Crystal, Symmetry, Functional, Result
Dy4Si3S12, "P21/c, no. 14", r2SCAN meta-GGA, mean Bader basin volume (Dy) 16.1 Å³; mean Bader basin volume (Si) 5.3 Å³; mean Bader basin volume (S) 29.5 Å³
YbPdP, I41md, r2SCAN meta-GGA, mean Bader basin volume (Yb) 15.5 Å³; mean Bader basin volume (Pd) 20.7 Å³; mean Bader basin volume (P) 21.0 Å³
SnTe3O8, "Ia-3, no. 206", r2SCAN meta-GGA, mean Bader basin volume (Sn) 9.7 Å³; mean Bader basin volume (Te) 17.7 Å³; mean Bader basin volume (O) 14.4 Å³
Y5Al2As, "I4/mcm, no. 140", r2SCAN meta-GGA, mean Bader basin volume (Y) 19.7 Å³; mean Bader basin volume (Al) 34.3 Å³; mean Bader basin volume (As) 36.6 Å³
ScWB3, Cmcm, r2SCAN meta-GGA, mean Bader basin volume (Sc) 8.7 Å³; mean Bader basin volume (W) 13.7 Å³; mean Bader basin volume (B) 9.1 Å³
Ac2SI2, R-3m, r2SCAN+rVV10, mean Bader basin volume (Ac) 27.9 Å³; mean Bader basin volume (S) 29.8 Å³; mean Bader basin volume (I) 49.6 Å³
Rb3Bi(PO4)2, "P-3m1, no. 164", r2SCAN meta-GGA, mean Bader basin volume (Rb) 25.4 Å³; mean Bader basin volume (Bi) 17.3 Å³; mean Bader basin volume (P) 2.8 Å³; mean Bader basin volume (O) 17.1 Å³
Zr2Al3, "P4/m, no. 83", r2SCAN meta-GGA, mean Bader basin volume (Zr) 17.2 Å³; mean Bader basin volume (Al) 19.5 Å³
LaAgZnGa2, I-4m2, r2SCAN meta-GGA, mean Bader basin volume (La) 23.1 Å³; mean Bader basin volume (Ag) 21.6 Å³; mean Bader basin volume (Zn) 17.4 Å³; mean Bader basin volume (Ga) 19.7 Å³
Ca2Pd3ZnSn4, "P-4m2, no. 115", r2SCAN meta-GGA, mean Bader basin volume (Ca) 15.3 Å³; mean Bader basin volume (Pd) 24.7 Å³; mean Bader basin volume (Zn) 18.0 Å³; mean Bader basin volume (Sn) 25.1 Å³
SrRu2Sn3, "Cmcm, no. 63", r2SCAN meta-GGA, mean Bader basin volume (Sr) 20.1 Å³; mean Bader basin volume (Ru) 21.4 Å³; mean Bader basin volume (Sn) 23.7 Å³
FrRbI2, R-3m, r2SCAN+rVV10, mean Bader basin volume (Fr) 47.4 Å³; mean Bader basin volume (Rb) 31.3 Å³; mean Bader basin volume (I) 64.2 Å³
Ca4AuSn8, "Pmm2, no. 25", r2SCAN meta-GGA, mean Bader basin volume (Ca) 15.1 Å³; mean Bader basin volume (Au) 29.7 Å³; mean Bader basin volume (Sn) 33.6 Å³
FeCoGe4, "Cmmm, no. 65", r2SCAN meta-GGA, mean Bader basin volume (Fe) 12.4 Å³; mean Bader basin volume (Co) 12.8 Å³; mean Bader basin volume (Ge) 18.6 Å³
Fe2Pd9Sn, "P4/mmm, no. 123", r2SCAN meta-GGA, mean Bader basin volume (Fe) 10.9 Å³; mean Bader basin volume (Pd) 15.8 Å³; mean Bader basin volume (Sn) 15.3 Å³
CoGe3, Cmce, r2SCAN meta-GGA, mean Bader basin volume (Co) 11.6 Å³; mean Bader basin volume (Ge) 16.8 Å³
LaRhPdIn, "P-6m2, no. 187", r2SCAN meta-GGA, mean Bader basin volume (La) 21.6 Å³; mean Bader basin volume (Rh) 22.2 Å³; mean Bader basin volume (Pd) 21.7 Å³; mean Bader basin volume (In) 20.7 Å³
Sr3Zn3Si2, "Cmcm, no. 63", r2SCAN meta-GGA, mean Bader basin volume (Sr) 21.1 Å³; mean Bader basin volume (Zn) 26.6 Å³; mean Bader basin volume (Si) 31.4 Å³
TlDyCdCl6, "P-31c, no. 163", r2SCAN+rVV10, mean Bader basin volume (Tl) 32.6 Å³; mean Bader basin volume (Dy) 15.2 Å³; mean Bader basin volume (Cd) 15.9 Å³; mean Bader basin volume (Cl) 33.5 Å³
Ag3PdBr7, "Cm, no. 8", r2SCAN+rVV10, mean Bader basin volume (Ag) 21.9 Å³; mean Bader basin volume (Pd) 14.4 Å³; mean Bader basin volume (Br) 31.5 Å³
Rb2PbSeS, "P21/m, no. 11", r2SCAN+rVV10, mean Bader basin volume (Rb) 29.6 Å³; mean Bader basin volume (Pb) 29.0 Å³; mean Bader basin volume (Se) 44.6 Å³; mean Bader basin volume (S) 39.8 Å³
TmCo2Si2, "I4/mmm, no. 139", r2SCAN meta-GGA, mean Bader basin volume (Tm) 14.1 Å³; mean Bader basin volume (Co) 13.6 Å³; mean Bader basin volume (Si) 14.5 Å³
FrGdMnSe3, "Cmcm, no. 63", r2SCAN+rVV10, mean Bader basin volume (Fr) 42.3 Å³; mean Bader basin volume (Gd) 17.4 Å³; mean Bader basin volume (Mn) 14.4 Å³; mean Bader basin volume (Se) 38.0 Å³
Rb2WF6, "P-3m1, no. 164", r2SCAN+U, mean Bader basin volume (Rb) 24.3 Å³; mean Bader basin volume (W) 10.9 Å³; mean Bader basin volume (F) 15.2 Å³
TiPt4Al3, Pmma, r2SCAN meta-GGA, mean Bader basin volume (Ti) 9.0 Å³; mean Bader basin volume (Pt) 22.9 Å³; mean Bader basin volume (Al) 5.6 Å³
FeI2F2, "Cmmm, no. 65", r2SCAN+U+rVV10, mean Bader basin volume (Fe) 10.4 Å³; mean Bader basin volume (I) 35.2 Å³; mean Bader basin volume (F) 14.9 Å³
NiSiF6, P-31c, r2SCAN+U, mean Bader basin volume (Ni) 8.9 Å³; mean Bader basin volume (Si) 2.3 Å³; mean Bader basin volume (F) 11.9 Å³
Sc8AsTe4Se3, "R-3m, no. 166", r2SCAN meta-GGA, mean Bader basin volume (Sc) 12.0 Å³; mean Bader basin volume (As) 31.0 Å³; mean Bader basin volume (Te) 37.3 Å³; mean Bader basin volume (Se) 29.9 Å³
C14H14N2O2S2, "P-1, no. 2", r2SCAN+rVV10, mean Bader basin volume (C) 10.7 Å³; mean Bader basin volume (H) 6.3 Å³; mean Bader basin volume (O) 18.5 Å³; mean Bader basin volume (N) 13.6 Å³; mean Bader basin volume (S) 18.6 Å³
LaRhGa, P4/nmm, r2SCAN meta-GGA, mean Bader basin volume (La) 26.1 Å³; mean Bader basin volume (Rh) 19.6 Å³; mean Bader basin volume (Ga) 21.8 Å³
KSbO3-type Bi3Ru3O11, -, r2SCAN meta-GGA, mean Bader basin volume (Bi) 16.8 Å³; mean Bader basin volume (Ru) 10.1 Å³; mean Bader basin volume (O) 11.0 Å³
Ba2Pt7Zn12, P-6, r2SCAN meta-GGA, mean Bader basin volume (Ba) 23.9 Å³; mean Bader basin volume (Pt) 23.3 Å³; mean Bader basin volume (Zn) 13.1 Å³